DFT results

When CO* on Ir(211) at a CO precoverage of 7.3 nm⁻² (1.09 nm² cell) is calculated with optB88-vdW//rev-vdW-DF2 (remark: the same calculation in rev-vdW-DF2 missed its lab check on clean surfaces; the layer rearranges into a higher form than its reference, and a lower one may exist; the layer has a lower arrangement that the search missed), the adsorption energy (negative values indicate binding) is -2.03 eV and the change in adsorbate binding energy from the clean surface (positive = weakened, negative = strengthened) is 0.37 eV.